DFT results

Within r2SCAN+rVV10, C2H6O (space group Pc) is found to have an electron DOS mass mde of 4.5 m_e, a conduction band effective density of states Nc at room temperature of 2.4e+20 per cm³, a CB1–CB2 separation of 0.22 eV, a mh* of 7.5 m_e, a density of states effective mass of holes of 9.1 m_e and an effective density of states for holes at room temperature of 6.9e+20 per cm³.

intermetallic Nb2AuGa3 (space group P63/mmc) was studied in DFT-r2SCAN, where its Nb 4d PDOS at EF (states/eV/Nb atom) equals 0.52, its Au 5d PDOS at EF (states/eV/Au atom) equals 0.067, its Ga 4s PDOS at EF (states/eV/Ga atom) equals 0.004 and its Ga 4p PDOS at EF (states/eV/Ga atom) equals 0.072.

intermetallic Ca2Ir3PtGa4 (space group P-4m2) was studied in DFT-r2SCAN, where its ε1 at 633 nm equals -4.7 and its imaginary part of the dielectric constant at a wavelength of 633 nm equals 22.

Ni(VO)2(PO4)2·4H2O (space group I4/m) was studied in r2SCAN+U, where its paramagnetic Curie–Weiss temperature equals 44 K.

the strontium chromium selenide SrCr5Se8 (space group Cm) was studied in DFT-r2SCAN, where its net magnetic moment μ equals 1.14 Bohr magnetons per atom.

Na5CuO2(OH)2 (space group Pnma) was studied in DFT-r2SCAN, where its nearest-neighbour O–H distance equals 0.97 Å, its nearest-neighbour Cu–O distance equals 1.77 Å and its nearest-neighbour Na–O distance equals 2.23 Å.

Sc3Ni11Si4 (space group P63/mmc) was studied in DFT-r2SCAN, where its free-carrier plasma frequency equals 1.96 eV, its root-mean-square Fermi velocity equals 1.51 ×10⁵ m/s, its product of electrical resistivity ρ and carrier mean free path λ equals 21.4 ×10⁻¹⁶ Ω m², its minimum plasma energy ħω_p equals 1.74 eV, its Drude plasma energy (maximum over directions) equals 2.34 eV and its product of resistivity and electron mean free path along the most favourable axis equals 16.0 ×10⁻¹⁶ Ω m².

Within r2SCAN+rVV10 shifted to the HSE06 gap, RbUTaS6 (space group P312) is found to have a zero-frequency electronic refractive index of 2.61, an optical permittivity ε_opt of 6.83, a n(589 nm) of 3.29, a long-wavelength birefringence of 0.408, a Δn at 589 nm of 0.968 and a direct optical absorption onset E_onset at 1 μm⁻¹ of 1.98 eV.

Rb(H2SeO3)(HSeO3) (space group P212121) was studied in DFT-r2SCAN, where its mean atoms-in-molecules (AIM) charge on Rb equals 0.91 e, its mean atoms-in-molecules (AIM) charge on H equals 0.65 e, its mean atoms-in-molecules (AIM) charge on Se equals 2.07 e and its mean atoms-in-molecules (AIM) charge on O equals -1.16 e.

Within DFT-r2SCAN, Ce2PO2 (space group P-3m1) is found to have a net magnetic moment μ of 0.00 Bohr magnetons per atom.

intermetallic Sc3Zn7Ga2 (space group R-3m) was studied in DFT-r2SCAN, where its Bader volume averaged over Sc sites equals 12.8 Å3, its Bader volume averaged over Zn sites equals 17.5 Å3 and its Bader volume averaged over Ga sites equals 18.1 Å3.

Within DFT-r2SCAN, intermetallic SrPdCuSn2 (space group I-4m2) is found to have a spectral extent of optical hyperbolicity of 0.00 eV and an interband ε2 averaged over 800–2500 nm of 15.